Simulation summary

C12H22CdCl2N4S2 (space group P-1) | r²SCAN+rVV10 | carbon 2p occupation number per atom 2.8 | occupied C 2p band centre relative to the VBM -4.70 eV | sulfur 3p occupation number per atom 4.4 | occupied S 3p band centre relative to the VBM -1.88 eV | chlorine 3p occupation number per atom 5.7 | occupied Cl 3p band centre relative to the VBM -1.50 eV